crystal, system, method, remark, energy of the transition state relative to the neutral dangling bond alone and NH3 in the gas [eV], energy of the final state relative to the neutral dangling bond alone and NH3 in the gas [eV]
"germanium dangling bond with two Si back-bonds and one Ge back-bond near the SiO2/Si0.75Ge0.25(001) interface, Si0.75Ge0.25 relaxed", "0.9 Å into the Si0.75Ge0.25 from interface 1, total charge 0, reaction: Ge• + NH3 → Ge-NH2 + H", r2SCAN+rVV10, "one path at one site in one model; the bonds that change differ from those named; the released atom ends up bonded, not free; not checked against measurements", 0.72, 0.68
a Ge dangling bond (backed by two Ge and one O) near the interface of SiO2 on Ge(001), "0.6 Å into the Ge from interface 1, total charge 0, reaction: Ge• + NH3 → Ge-NH2 + H", r2SCAN meta-GGA, "one path at one site in one model; the bonds that change differ from those named; the released atom ends up bonded, not free; not checked against measurements", 1.54, 1.17